## Cs2SeF2Cl4 (space group I4/mmm), neutral Cl interstitial, 36-atom cell, from the pure elements
MACE-MPA-0 (machine-learned potential) results
energy of formation: 0.6 eV

## monoclinic Al₅In₂As₄Sb₃ (space group Cm), neutral arsenic vacancy defect (site 4 of 4), 42-atom supercell, referenced to the pure elements
MACE-MPA-0 (machine-learned potential) results
energy of formation: 3.2 eV

## monoclinic ordered In₀.₅Ga₀.₅S₀.₇₅Te₀.₂₅ (space group Pm), neutral tellurium on the indium site (6-fold site), 32-atom supercell, referenced to the pure elements
r2SCAN+SOC results
energy of formation: 2.2 eV

## orthorhombic ordered Mg₀.₇₅Hg₀.₂₅S (space group Cmmm), neutral magnesium vacancy defect (site 2 of 2), 32-atom supercell, referenced to the pure elements
HSE results
remark: doubtful: it includes the strain energy of another functional's geometry
energy of formation: 5.4 eV

## tetragonal AlPd₁₄Nb (space group P4/mmm), neutral palladium vacancy defect (site 2 of 5), 32-atom supercell, referenced to the pure elements
MACE-MPA-0 (machine-learned potential) results
energy of formation: 1.0 eV

## monoclinic ordered CsBr₀.₆I₀.₄ (space group C2/m), neutral interstitial fluorine, 30-atom supercell, referenced to the pure elements
r²SCAN results
energy of formation: -0.9 eV

## orthorhombic In₂ZnSc (space group Cmcm), neutral interstitial hydrogen, 32-atom supercell, referenced to the pure elements
GGA-PBEsol results
energy of formation: 0.3 eV

## triclinic NiCa₂Te₄O₁₀Cl₂ (space group P1̄), neutral chlorine vacancy defect, 38-atom supercell, referenced to the pure elements
HSE results
energy of formation: 3.1 eV